Calculations on hole-type charge carriers in trigonal TbH3 with DFT-HSE06 yield a thermopower at 600 K for a doping level of 1e+18 cm⁻³ of 162 uV/K, a thermopower at 600 K for a doping level of 1e+19 cm⁻³ of 238 uV/K and a thermopower at 600 K for a doping level of 1e+20 cm⁻³ of 88 uV/K.
Calculations on hole-type charge carriers in RuBr3 (Pmmn) with r2SCAN with spin–orbit coupling (remark: The undoped crystal's own electrons and holes change the coefficient by 10 μV/K or more up to 10²⁰ per cm³ at 300 K, up to 10²¹ at 600 K and up to 10²¹ at 900 K, and the second set's often at heavier doping and lower temperature too. Those values, of which some even have their sign reversed, hang on the gap, and on giving electrons and holes the same relaxation time. r2SCAN usually makes a gap too narrow. HSE06 gives these bands a gap of 1.11 eV; The holes are so heavy that they may hop rather than move in bands, which the calculation assumes) yield a thermopower at 600 K for a doping level of 1e+18 cm⁻³ of -118 uV/K, a thermopower at 600 K for a doping level of 1e+19 cm⁻³ of -114 uV/K, a thermopower at 600 K for a doping level of 1e+20 cm⁻³ of -78 uV/K and a thermopower at 600 K for a doping level of 1e+21 cm⁻³ of 146 uV/K.
Calculations on electrons in CaBiO3 (R3) with HSE06 with spin–orbit coupling (remark: The electrons are so heavy that they may hop rather than move in bands, which the calculation assumes) yield a thermopower at 600 K for a doping level of 1e+18 cm⁻³ of -812 uV/K, a thermopower at 600 K for a doping level of 1e+19 cm⁻³ of -614 uV/K, a thermopower at 600 K for a doping level of 1e+20 cm⁻³ of -415 uV/K and a thermopower at 600 K for a doping level of 1e+21 cm⁻³ of -214 uV/K.
With HSE06 with spin–orbit coupling, we obtain for conduction electrons in Ca2GaNbO6 (C2/m) a thermopower at 600 K for a doping level of 1e+18 cm⁻³ of -702 uV/K, a thermopower at 600 K for a doping level of 1e+19 cm⁻³ of -505 uV/K, a thermopower at 600 K for a doping level of 1e+20 cm⁻³ of -314 uV/K and a thermopower at 600 K for a doping level of 1e+21 cm⁻³ of -156 uV/K.
With r2SCAN with spin–orbit coupling, we obtain for holes in SnP3 (R-3m) (remark: The undoped crystal's own electrons and holes change the coefficient by 10 μV/K or more up to 10²¹ per cm³ at 300 K, up to 10²¹ at 600 K and up to 10²¹ at 900 K, and the second set's often at heavier doping and lower temperature too. Those values hang on the overlap, and on giving electrons and holes the same relaxation time. r2SCAN can close a real gap. HSE06 gives these bands no gap) a thermopower at 600 K for a doping level of 1e+18 cm⁻³ of 6 uV/K, a thermopower at 600 K for a doping level of 1e+19 cm⁻³ of 6 uV/K, a thermopower at 600 K for a doping level of 1e+20 cm⁻³ of 6 uV/K and a thermopower at 600 K for a doping level of 1e+21 cm⁻³ of 4 uV/K.
With HSE06 with spin–orbit coupling, we obtain for hole-type charge carriers in Tc2P3 (C2/m) a thermopower at 600 K for a doping level of 1e+18 cm⁻³ of 4 uV/K, a thermopower at 600 K for a doping level of 1e+19 cm⁻³ of 4 uV/K, a thermopower at 600 K for a doping level of 1e+20 cm⁻³ of 4 uV/K and a thermopower at 600 K for a doping level of 1e+21 cm⁻³ of 4 uV/K.
Calculations on hole-type charge carriers in CsAuTe (Pmma) with r2SCAN with spin–orbit coupling yield a thermopower at 600 K for a doping level of 1e+18 cm⁻³ of 584 uV/K, a thermopower at 600 K for a doping level of 1e+19 cm⁻³ of 388 uV/K, a thermopower at 600 K for a doping level of 1e+20 cm⁻³ of 206 uV/K and a thermopower at 600 K for a doping level of 1e+21 cm⁻³ of 71 uV/K.
Calculations on hole-type charge carriers in brownmillerite Sr2In2O5 with r2SCAN with spin–orbit coupling yield a thermopower at 600 K for a doping level of 1e+18 cm⁻³ of 597 uV/K, a thermopower at 600 K for a doping level of 1e+19 cm⁻³ of 398 uV/K, a thermopower at 600 K for a doping level of 1e+20 cm⁻³ of 201 uV/K and a thermopower at 600 K for a doping level of 1e+21 cm⁻³ of 38 uV/K.